Calculated properties

| Formula | System | Theory | Remark | Result |
|---|---|---|---|---|
| AlN(0001) with 3/4 ML of F (1 ML = one per top-layer Al atom) | Cl atom (bonded to B) of intact adsorbed BCl3, coverage 1.00 × 10¹⁴ cm⁻² | r2SCAN+rVV10 | the slab has an unscreened polarization field; a bond of the surface opens | d(Cl–B) 1.74 Å; height above the topmost non-hydrogen atom of the adsorbate-free surface 2.6 Å |
| beta-Si3N4 (10-10) (clean surface) | Cl atom (bonded to B, and to Si of the surface; one of 2 alike) of intact adsorbed BCl3, coverage 0.76 × 10¹⁴ cm⁻² | r2SCAN+rVV10 | at best metastable, as a reacted form is lower; a bond of the surface opens | d(Cl–B) 2.03 Å; Cl(adsorbate)-Si(surface) bond distance 2.20 Å; height above the topmost non-hydrogen atom of the adsorbate-free surface 2.5 Å |